Simulation summary

Crystal  Symmetry  Method  Remark  Highest-frequency Γ mode without LO–TO splitting [cm⁻¹]
MgGaAlSe4  No. 82  r2SCAN+rVV10  without LO-TO splitting  368
lithium fluoroborate (LiBF4)  No. 82  r2SCAN+rVV10  without LO-TO splitting  1047
TaO(AsO4)  No. 14  DFT (r2SCAN)  without LO-TO splitting  1056
AcScO3  No. 160  r2SCAN+rVV10  without LO-TO splitting  613